First-principles data

Task: estimate the r2SCAN+rVV10 result for Ag2ZnGeTe4 (I-4).
Answer: magnetic moment per atom 0.00 Bohr magnetons per atom

Task: estimate the r²SCAN result for BaZnBi2 (I4/mmm).
Answer: magnetic moment per atom 0.00 Bohr magnetons per atom

Q: What does r²SCAN give for BaSrTh2V4O12 (Pm)?
A: The magnetic moment per atom is 0.00 Bohr magnetons per atom.

Q: What does r²SCAN give for CaTi2O4 (Cmcm)?
A: The magnetic moment per atom is 0.00 Bohr magnetons per atom.

Q: What does r²SCAN give for BaLaOF3 (P4/nmm)?
A: The magnetic moment per atom is 0.00 Bohr magnetons per atom.

Task: estimate the r²SCAN result for Li2Ti5N7 (C2/m).
Answer: magnetic moment per atom 0.00 Bohr magnetons per atom

Q: What does r2SCAN+U give for Zr2TiO3 (P-6)?
A: The magnetic moment per atom is 0.00 Bohr magnetons per atom.

Task: estimate the HSE result for WMo2O6 (P-31m).
Answer: magnetic moment per atom 0.00 Bohr magnetons per atom

Task: estimate the r²SCAN result for Re3H (P-3m1).
Answer: magnetic moment per atom 0.00 Bohr magnetons per atom

Q: What does r2SCAN+rVV10 give for CaGd2ThAs4 (R-3m)?
A: The magnetic moment per atom is 0.00 Bohr magnetons per atom.

Task: estimate the r²SCAN result for TaNb5C6 (C2/m).
Answer: magnetic moment per atom 0.00 Bohr magnetons per atom

Q: What does r2SCAN+rVV10 give for wurtzite HgTe (P63mc)?
A: The magnetic moment per atom is 0.00 Bohr magnetons per atom.

Task: estimate the r2SCAN+rVV10 result for Ba4Pd (I4/mmm).
Answer: magnetic moment per atom 0.00 Bohr magnetons per atom

Task: estimate the r²SCAN result for KCa3N12 (P6/mmm).
Answer: magnetic moment per atom 0.00 Bohr magnetons per atom

Q: What does r2SCAN0 give for Rb2PtF6 (P-3m1)?
A: The magnetic moment per atom is 0.00 Bohr magnetons per atom.

Task: estimate the r2SCAN+rVV10 result for Pb2Sn2O7 (Fd-3m).
Answer: magnetic moment per atom 0.00 Bohr magnetons per atom

Q: What does r²SCAN give for Hf3ZrNb2Al2 (P-6m2) (remark: the magnetic order is undecided)?
A: The magnetic moment per atom is 0.01 Bohr magnetons per atom.

Task: estimate the GGA-PBEsol result for LuScSe2 (P4/mmm).
Answer: magnetic moment per atom 0.00 Bohr magnetons per atom

Q: What does r²SCAN give for CsIr2As2 (I4/mmm)?
A: The magnetic moment per atom is 0.00 Bohr magnetons per atom.

Task: estimate the r2SCAN+rVV10 result for K2BeSe2 (Ibam).
Answer: magnetic moment per atom 0.00 Bohr magnetons per atom

Task: estimate the r²SCAN result for SrCa4Ir (I4/m).
Answer: magnetic moment per atom 0.00 Bohr magnetons per atom

Q: What does r²SCAN give for Co3Ge3Si4 (Im-3m)?
A: The magnetic moment per atom is 0.00 Bohr magnetons per atom.

Task: estimate the r²SCAN result for CrSi2 (I4/mmm).
Answer: magnetic moment per atom 0.00 Bohr magnetons per atom

Q: What does r²SCAN give for SnSe (Pmn21)?
A: The magnetic moment per atom is 0.00 Bohr magnetons per atom.